DFT results

r²SCAN run on V4SnC2Se (space group P-6m2), (11-20) surface, 4.6 Å film finished: work function φ = 4.28 eV
HSE run on SrPtIn(10-10) (space group P-62m, No. 189), film 13.1 angstroms in thickness finished: work function φ = 2.51 eV
LDA run on Hf3Zr2Mn(100) (space group Cmmm, No. 65), film 7.3 angstroms in thickness finished: work function φ = 4.32 eV
TASK run on WGe2 (space group I4/mmm), (101) surface, 15.3 Å film finished: work function φ = 4.81 eV
GGA-PBEsol run on Fe2NiTe2, vanadium substitutional on Fe in a sheet, substitution level 1/8 finished: work function φ = 4.19 eV
GGA-PBEsol run on YScAsTe(11-20) (space group R3m, No. 160), film 10.0 angstroms in thickness finished: work function φ = 3.47 eV
LDA run on L10 CoNi(110) (space group P4/mmm, No. 123), film 5.1 angstroms in thickness finished: work function φ = 5.17 eV
r2SCAN+D3(BJ) run on MoVS4 (space group C2/m, No. 12), nanosheet, number of layers: 2 finished: work function φ = 6.13 eV
r²SCAN run on ZrNb2C2(100) (space group Immm, No. 71), film 6.4 angstroms in thickness finished: work function φ = 3.34 eV
HSE run on FeCo2B (space group Pnma), (010) surface, 13.0 Å film (remark: doubtful) finished: work function φ = 3.92 eV
rev-vdW-DF2 run on Nb2C, (010) thin film, ~8 Å thick, outermost Nb replaced by Ti finished: work function φ = 3.48 eV
GGA-PBEsol run on MgPd2Ga(110) (space group Fm-3m, No. 225), film 8.7 angstroms in thickness finished: work function φ = 4.50 eV
LDA run on Ti5Rh4Pd(101) (space group P4/mmm, No. 123), film 11.5 angstroms in thickness finished: work function φ = 3.72 eV
GGA-PBEsol run on Nb4AuSiC2(11-20) (space group P-6m2, No. 187), film 4.8 angstroms in thickness finished: work function φ = 4.09 eV
HISS run on Ca5PdAg4(101) (space group P4/mmm, No. 123), film 7.1 angstroms in thickness finished: work function φ = 3.25 eV
HISS run on ordered Sb2S0.5Te2.5, As_Te (site 3 of 3) in a sheet, substitution level 1/10 finished: work function φ = 5.05 eV